β-FeSO4
functional: r²SCAN+U
Curie–Weiss temperature: -16 K
experiment: FeSO4 (phase not stated): Curie-Weiss temperature = -31 K (Curie-Weiss fit to paramagnetic susceptibility)

Ca2TiIr3 (P6_3/mmc)
functional: r2SCAN
shortest Ti–Ir bond length: 2.60 Å
Ca–Ca nearest-neighbor distance: 2.89 Å

Fe4Pt5Au (P4/mmm)
functional: r2SCAN
iron 3d density of states at the Fermi energy per eV per iron atom: 0.88
platinum 5d density of states at the Fermi energy per eV per platinum atom: 0.28
gold 5d density of states at the Fermi energy per eV per gold atom: 0.19

C15H10BrFO2S (P-1)
functional: r²SCAN with spin–orbit coupling
bandgap (r2SCAN, SOC included): 2.77 eV